- Ba3Fe3Si2NbO14 in P321, Ge substituting for Si, 1 in 4: HSE (remark: not the ground state) calculated widest gap near the Fermi level 3.636 eV, calculated gap between filled and empty levels 3.636 eV, net spin moment of the cell 30 μB, largest spin moment on one atom 3.996 μB
- ZnMgCdS3 in Pm, monoclinic: HSE calculated band gap 3.03 eV
- CoCl3 in R-3, rhombohedral, 2D slab, 1 layer: rev-vdW-DF2 ionization potential 6.74 eV
- AgPd2Ti2, (100) thin film, about 15 Å thick (on the ordered crystal's own axes): HISS (remark: doubtful: the cells may be in different spin or electronic states, so their differences needn't come from the stated change) work function 4.14 eV
- GeTe3 in P4/mmm, tetragonal: PET-MAD-S 1.6 (machine-learned potential) volume 29.9 Å³ per atom
- Tl3Fr2I5(010) slab in C2/m, monoclinic, 5.1 Å film: r²SCAN+D3(BJ)-ATM surface energy 0.15 J/m²
- AuPd3Cr(110) slab in C2/c, monoclinic, 8.6 Å film: PET-OMat-S (machine-learned potential) (remark: not the ground state) surface energy 1.48 J/m²
- FeSc2SiGe in C2/m, monoclinic: GGA-PBEsol elastic Debye temperature 504.7 K